DFT results

With r2SCAN+U, we obtain for cobalt fluoride (Co4F11) in P1 a magnetic moment per atom of 0.1 μB per atom.